compound; case; theory; remark; quadrupole coupling C_Q of ¹⁷O [MHz]
amorphous InGaZnO4 of low density (4.75 g/cm³); "O atom (bonded to 1 In and 2 Ga; 3.79 Å from the defect) at an O vacancy holding two H (charge 0; as two H on metals; the missing O was bonded to 1 In and 3 Zn; nearest metals Zn at 1.9 Å, In at 2.0 Å, Zn at 2.1 Å, Zn at 2.9 Å and Zn at 3.1 Å)"; HSE06 on r2SCAN geometries; "such values missed their lab check; a learned potential made the glass"; 5.20